Task: estimate the r2SCAN+rVV10 result for NiCoRu2Y8 (P422).
Answer: theoretical energy band gap 0.00 eV

Task: estimate the DFT (PBEsol) result for BeCd2Hg2Se5 (I-4m2).
Answer: theoretical energy band gap 0.00 eV

Q: What does r2SCAN0 give for ordered Al0.25Ga0.75P (P3m1)?
A: The theoretical energy band gap is 3.06 eV.

Task: estimate the DSH result for VKOBr3Cl (P1).
Answer: theoretical energy band gap 3.54 eV